Simulation summary

NaTa(BO3)2 (R-3) | DFT-r2SCAN | E<sub>coh</sub> (SOC) 6.54 eV/atom
Li<sub>2</sub>UO<sub>3</sub> (Cmmm, #65) | r2SCAN+U | m<sub>e</sub>*[001] 3.1 mₑ | electron effective mass along a 6.7 mₑ | b-axis electron effective mass 8.2 mₑ